DFT results

With r2SCAN, we obtain for cubic Sc₃Al₅O₁₂ (space group Ia3̄d) a volume of 9.9 Å³/atom.